Calculated properties

| compound | symmetry | case | theory | remark | result |
|---|---|---|---|---|---|
| Ho2MgGeO6 | Pca21, no. 29 | - | HSE06 hybrid DFT | 4f moments left out | net magnetic moment 0.00 μB per atom |
| NaSr3Be3(BO3)3F4 | R3m, no. 160 | - | r2SCAN meta-GGA | - | shear modulus 32 GPa; Young's modulus 84 GPa |
| K2Na13 | P42/mnm | (001) surface | r2SCAN meta-GGA | - | surface energy 0.21 J/m² |
| C16H19 | P-1, no. 2 | - | HSE06 hybrid DFT | - | calculated least direct gap 3.27 eV |
| Sc2HfTi2C4 | C2/m, no. 12 | - | r2SCAN meta-GGA | - | calculated band gap 0.00 eV |
| MgRuSi | P4/nmm | - | DFT-LDA | - | density 5.28 g/cm³; energy above competing phases 22 meV/atom; states at Fermi level 0.40 per eV per atom |
| LiY2Rh2 | P4/mbm, no. 127 | - | GGA-PBEsol | - | volume 20.1 Å³ per atom |
| FeSc2AlO6 | R3 | - | HSE06 hybrid DFT | - | volume 10.4 Å³ per atom |
| Sr2GaS3 | C2/m, no. 12 | - | r2SCAN+rVV10 | - | bulk modulus 46 GPa |
| Fe3Si | Pm-3n, no. 223 | (211) face | the study of adsorption in BEEF-vdW (on RPBE's structures) | - | spread of the adsorption energy of H over BEEF-vdW's ensemble 0.06 eV; spread of the adsorption energy of N over BEEF-vdW's ensemble 0.28 eV; spread of the adsorption energy of H less that of N over BEEF-vdW's ensemble 0.23 eV |
| Nb2In2C | P63/mmc, no. 194 | - | r2SCAN+rVV10 | - | density 8.07 g/cm³; cohesive energy 5.75 eV/atom; states at Fermi level 0.422 per eV per atom |
| AgZnF4 | P21/c, no. 14 | - | r2SCAN meta-GGA | - | largest atomic moment 0.51 μB; magnetisation 0.00 T; lead of parallel spins over the best other order -33 meV per magnetic atom |
| Ag3VS4 | Pmn21, no. 31 | - | r2SCAN+rVV10 | - | shear modulus 8 GPa; Young's modulus 24 GPa |
| ZnMn2O3 | C2/m, no. 12 | - | r2SCAN meta-GGA | - | net magnetic moment 0.00 μB per atom |
| SrMgGe | P4/nmm, no. 129 | - | r2SCAN meta-GGA | - | shear modulus 34 GPa; Young's modulus 80 GPa |
| corundum-type Ga2O3 | - | gap: G0W0 | G0W0@r2SCAN | - | calculated least direct gap by G0W0, before the exciton 5.49 eV |
| KV6Si8O24 | C2/m | - | r2SCAN meta-GGA | - | volume 11.9 Å³ per atom |
| Li2MgGeSe4 | Pmn21, no. 31 | (010) face | r2SCAN+rVV10 | - | surface energy 0.31 J/m² |
| Hf4C3As | P63/mmc, no. 194 | - | r2SCAN meta-GGA | - | formation energy -1.12 eV per atom |
| K4PbI6 | R-3c, no. 167 | - | DD-r2SCANH with spin-orbit coupling | - | calculated band gap 4.24 eV |
| VSbO5 | P212121, no. 19 | - | HSE06 hybrid DFT | - | calculated band gap 3.88 eV |
| NbRuW17S35 | P3m1, no. 156 | - | r2SCAN+rVV10 | - | formation energy -0.85 eV per atom |
| CuGeO3 | C2/m, no. 12 | (100) face, another cut | r2SCAN+U+rVV10 | - | surface energy 0.35 J/m² |
| Li18Cd11Sn10S38 | P1, no. 1 | - | r2SCAN meta-GGA | - | bulk modulus 36 GPa |
| FePt2Be | P4/mmm, no. 123 | - | r2SCAN meta-GGA | - | net magnetic moment 0.91 μB per atom |
| TaVB2 | Pbcm, no. 57 | - | r2SCAN meta-GGA | - | shear modulus 235 GPa; Young's modulus 555 GPa |
| Pd6B | C2/c, no. 15 | - | r2SCAN+rVV10 | - | net magnetic moment 0.00 μB per atom |
| In2TiO5 | Pnma, no. 62 | (101) face | r2SCAN meta-GGA | - | ionization potential 6.64 eV |
| MgSnO2(OH)2 | C2/m | - | HSE06 hybrid DFT | - | calculated least direct gap 5.11 eV |
| BaTh(BO3)2 | R-3, no. 148 | - | GGA-PBEsol | - | volume 14.8 Å³ per atom |
| Nb2PtTe4 | C2/m, no. 12 | - | r2SCAN meta-GGA | - | formation energy -0.43 eV per atom |
| Cs2Rb6K6Si4Te3F24 | I4mm | - | r2SCAN meta-GGA | - | bulk modulus 18 GPa |